Calculated properties

[r2SCAN+rVV10] Rh₂ZnTe₄ (Fd3̄m, No. 227): calculated logarithmic volume derivative of the minimum direct bandgap = -1.09 eV, bulk modulus of elasticity = 79.1 GPa
[DFT-HSE06] chiolite-type Fe₃Na₅F₁₄ (P4/mnc, No. 128): calculated Eg = 4.77 eV
[DFT-r2SCAN] PdHf₄ (I4/mmm, No. 139): DOS at the Fermi level = 0.90 per eV per atom
[DFT-r2SCAN] IrFeZrHf (F4̄3m, No. 216): mean Bader effective charge QB of Hf = 1.53 e, mean Bader effective charge QB of Zr = 1.56 e, mean Bader effective charge QB of Fe = -0.72 e, mean Bader effective charge QB of Ir = -2.36 e
[r2SCAN+U+rVV10] Tl2Co3Cl8 (C2/m): nearest-neighbour Co–Cl distance = 2.41 Å, nearest-neighbour Tl–Cl distance = 3.05 Å
[r2SCAN+rVV10] BiInPd (Cmcm, No. 63): hyperbolic window width = 0.00 eV, absorptive part ε2 of the interband dielectric function averaged from 800 to 2500 nm = 33
[DFT-r2SCAN] Li2ScInO4 (P2/m): formation energy = -2.54 eV per atom
[r2SCAN+rVV10] Pd₂AgTe₄ (Fd3̄m, No. 227): Ag 4d partial density of states at the Fermi level per eV per Ag atom = 0.11, Pd 4d partial density of states at the Fermi level per eV per Pd atom = 0.45, Te 5s partial density of states at the Fermi level per eV per Te atom = 0.051, Te 5p partial density of states at the Fermi level per eV per Te atom = 0.67
[r2SCAN+rVV10] Y8SiBi5 (I-4): formation energy = -0.94 eV per atom
[DFT-r2SCAN] In₄PtPd₃Ba₂ (P4̄m2, No. 115): reflectivity (450 nm) = 42 %, reflectivity (550 nm) = 67 %, reflectivity (633 nm) = 67 %, reflectivity (650 nm) = 67 %
[r2SCAN+SOC] Nb₄HfS₈ (P6₃/mmc, No. 194): valence-band spin-splitting energy = 0.00 meV, VB spin-splitting coefficient α = 0.00 eV Å, spin-orbit-induced spin splitting in the conduction band = 0.00 meV, spin-splitting coefficient α for conduction electrons = 0.00 eV Å
[DFT-r2SCAN] ordered Cs₀.₅Na₀.₅Ge (P2₁/c, No. 14): calculated direct band gap = 1.38 eV
[r2SCAN+rVV10] B₁₇H₁₇S₂ (P1̄, No. 2): effective mass of holes at an angle of 11° to [111̄] = 4.1 m0, effective mass of holes at an angle of 17° to [011] = 6.1 m0, mh* (10° from a) = 22 m0
[r2SCAN+U] Np₃CaRb₄O₁₂ (Im3̄m, No. 229): n(Rb 4p) per atom summed over filled states = 5.9, occupied Rb 4p band centre relative to the VBM = -8.72 eV, n(Np 6d) per atom summed over filled states = 1.7, occupied Np 6d band centre relative to the VBM = -2.86 eV, n(Np 5f) per atom summed over filled states = 3.6, occupied Np 5f band centre relative to the VBM = -1.25 eV
[DFT-r2SCAN] SrPd2SnAs (P4/nmm): density of states at the Fermi energy including spin-orbit interaction = 0.47 per eV per atom
[DFT-r2SCAN] Al₂PtNi₅ (Pbam, No. 55): μ0M = 0.22 T, spin polarization P at the Fermi energy = -59 %